Simulation summary

When the initial uptake of tricarbonyl(trimethylenemethane)ruthenium after the inhibitor butanethiol (100 Pa; a full layer wherever it stays) on bare TiN(100) compared with a-Si3N4 terminated by 4.3 NH2 and 4.3 NH groups per nm² (precursor pressure of 10 Pa) is calculated with transition-state theory on rev-vdW-DF2//r2SCAN+rVV10 (no better than guessing on published processes) (remark: this method missed its lab check on sticking probabilities; first steps on ideal surfaces, not a film's selectivity; one patch of a glass that a learned potential made; the limits are for a further step that takes 1 s or no time; the slab has a lower form; this approach missed its lab check on selectivity; uptake on TiN(100) may be too low), the lower bound of log10 of the TiN(100)-to-Si3N4 uptake-rate ratio at 150 °C is -57.2, the lower bound of log10 of the TiN(100)-to-Si3N4 uptake-rate ratio at 250 °C is -46.6, the lower bound of log10 of the TiN(100)-to-Si3N4 uptake-rate ratio at 350 °C is -39.4, the upper limit of log10 of the uptake rate on TiN(100) over that on Si3N4 at 150 °C is -52.0, the upper limit of log10 of the uptake rate on TiN(100) over that on Si3N4 at 250 °C is -41.1 and the upper limit of log10 of the uptake rate on TiN(100) over that on Si3N4 at 350 °C is -34.8.